crystal & symmetry & functional & remark & formation enthalpy [eV/atom] & experimental value \\
\hline
Ba4AlFeNb2O12 & Amm2 & RPBE & doubtful: it includes the strain energy of another functional's geometry & -2.5 & - \\
titanium disulfide (TiS2) & Pca2_1 & PET-MAD-S 1.6 (machine-learned potential) & - & -1.3 & TiS2 (hexagonal, P-3m1): formation enthalpy -1.406 eV/atom (298 K) \\